Calculated properties

Crystal	Symmetry	System	Theory	Remark	Result
GaInAg₄La₂	R3̄m, no. 166	-	r²SCAN+D3(BJ)	-	DOS within ~0.2 eV of E_F 0.322 states/eV per atom
ReWS₃Se	-	2D sheet	LDA	-	DOS within ~0.2 eV of E_F 0.541 states/eV per atom
HfZrCN	R3m, no. 160	-	MS2	-	DOS within ~0.2 eV of E_F 0.228 states/eV per atom; average band velocity magnitude at E_F 8.801 10⁵ m/s
rock-salt ZrC	Fm3̄m, no. 225	under biaxial strain of +2.4% in the (110) plane	PBE	-	DOS within ~0.2 eV of E_F 0.155 states/eV per atom; average band velocity magnitude at E_F 5.422 10⁵ m/s
Mo₂Nb₃CN₄	Amm2, no. 38	under biaxial strain of -1.5% in the (001) plane	WC	-	DOS within ~0.2 eV of E_F 0.207 states/eV per atom; energy relative to the unstrained structure 12.22 meV/atom; mean in-plane stress (negative in compression) -12.69 GPa
AuAgSn2	P-3m1	-	PBEsol	-	DOS within ~0.2 eV of E_F 0.345 states/eV per atom; average band velocity magnitude at E_F 10.92 10⁵ m/s
Al₄NiPt	I422, no. 97	-	PBE	-	DOS within ~0.2 eV of E_F 0.398 states/eV per atom
D022 NbPd3	I4/mmm	-2.4% biaxial strain in the (100) plane	r²SCAN	-	DOS within ~0.2 eV of E_F 0.449 states/eV per atom; average band velocity magnitude at E_F 4.741 10⁵ m/s; energy relative to the unstrained structure 15.29 meV/atom; mean in-plane stress (negative in compression) -6.926 GPa
MgLiH₂	P4/mmm, no. 123	-	r²SCAN	-	DOS within ~0.2 eV of E_F 0.199 states/eV per atom; average band velocity magnitude at E_F 6.686 10⁵ m/s
NbTaHfN₃	Imm2, no. 44	at p = 8 GPa	optB88-vdW	-	DOS within ~0.2 eV of E_F 0.331 states/eV per atom
BiY	Fm3̄m, no. 225	constrained to the YSb lattice	PBEsol	-	DOS within ~0.2 eV of E_F 0.152 states/eV per atom; average band velocity magnitude at E_F 8.036 10⁵ m/s; Voigt–Reuss–Hill shear modulus 36.64 GPa; VRH Young's modulus 94.70 GPa; elastic stiffness coefficient c11 188.9 GPa; elastic stiffness coefficient c12 19.46 GPa
GaIn₂SbAs₂	P3m1, no. 156	uniaxial [0001] strain of -0.8%	PBEsol	-	DOS within ~0.2 eV of E_F 0.077 states/eV per atom; energy relative to the unstrained structure 0.493 meV/atom; σ_uniaxial (tensile > 0) -0.695 GPa
Sn₂CdCa	P4/mmm, no. 123	under biaxial strain of +2.4% in the (001) plane	PBE+SOC	-	DOS within ~0.2 eV of E_F 0.425 states/eV per atom
Sn₃CGe₂	I4̄m2, no. 119	+2.25% (001) biaxial strain, out-of-plane dimension fixed	PBEsol+D3	-	DOS within ~0.2 eV of E_F 0.206 states/eV per atom
Tl₂MgC₂	P3̄m1, no. 164	-	revPBE	-	DOS within ~0.2 eV of E_F 0.343 states/eV per atom
Au3In4Sn2	P-3m1	+1.5% uniaxial strain along [0001]	LDA	-	DOS within ~0.2 eV of E_F 0.380 states/eV per atom
Nb₂Ru₂ZrN₅	Imm2, no. 44	at p = 15 GPa	PBEsol	-	DOS within ~0.2 eV of E_F 0.479 states/eV per atom
FeCo4	C2/m	+3% uniaxial strain along [100]	PBEsol	-	DOS within ~0.2 eV of E_F 1.037 states/eV per atom; spin polarisation near the Fermi level -68.24 %; maximum spin magnetic moment on a single atom 2.497 μ_B; σ_uniaxial (tensile > 0) 9.175 GPa
MoWGe₂Si₂	P4mm, no. 99	uniaxial [110] strain of +0.5%	PBE	-	DOS within ~0.2 eV of E_F 0.156 states/eV per atom; energy relative to the unstrained structure 0.414 meV/atom; σ_uniaxial (tensile > 0) 1.921 GPa
Cu5AuSn2	Amm2	-	r²SCAN	-	DOS within ~0.2 eV of E_F 0.247 states/eV per atom
SnPbAl₂O₆	P4/mmm, no. 123	-	vdW-DF-C09	-	DOS within ~0.2 eV of E_F 0.352 states/eV per atom
TaTiC	P3m1, no. 156	constrained to the TiMoC lattice	optB88-vdW	-	DOS within ~0.2 eV of E_F 0.830 states/eV per atom; average band velocity magnitude at E_F 3.011 10⁵ m/s
δ-WN	-	-	vdW-DF-cx	-	DOS within ~0.2 eV of E_F 0.501 states/eV per atom; average band velocity magnitude at E_F 7.220 10⁵ m/s; energy relative to the NiAs-type phase 104.3 meV/atom
SnCoAu₂	C2/m, no. 12	at p = 0.5 GPa	PW91	-	DOS within ~0.2 eV of E_F 0.822 states/eV per atom; average band velocity magnitude at E_F 3.290 10⁵ m/s; spin polarisation near the Fermi level -64.68 %; maximum spin magnetic moment on a single atom 1.723 μ_B
Ge₂SiC	P3m1, no. 156	under biaxial strain of +1.5% in the (0001) plane	LDA	doubtful	DOS within ~0.2 eV of E_F 0.146 states/eV per atom
Co6PtNi	P-6m2	-	LAK	-	DOS within ~0.2 eV of E_F 0.551 states/eV per atom; spin polarisation near the Fermi level -55.48 %; maximum spin magnetic moment on a single atom 1.979 μ_B
Pb₂Pd	I4/mcm, no. 140	-	WC	-	DOS within ~0.2 eV of E_F 0.490 states/eV per atom
ReMoS₄	P6̄m2, no. 187	at p = 2 GPa	LDA	-	DOS within ~0.2 eV of E_F 0.549 states/eV per atom; maximum spin magnetic moment on a single atom 0.000 μ_B
Si₄C₃Ge	Pmm2, no. 25	-	LDA	-	DOS within ~0.2 eV of E_F 0.116 states/eV per atom
WMoN2	P3m1	-	r²SCAN	-	DOS within ~0.2 eV of E_F 0.330 states/eV per atom
VTiZr₂Si₄	Pmm2, no. 25	at p = 12 GPa	AM05	-	DOS within ~0.2 eV of E_F 0.483 states/eV per atom
full-Heusler Pd₂LiGe	-	-	PBEsol	-	DOS within ~0.2 eV of E_F 0.445 states/eV per atom; average band velocity magnitude at E_F 7.156 10⁵ m/s; Voigt–Reuss–Hill shear modulus 24.82 GPa; VRH Young's modulus 70.22 GPa; elastic stiffness coefficient c11 138.7 GPa; elastic stiffness coefficient c12 135.4 GPa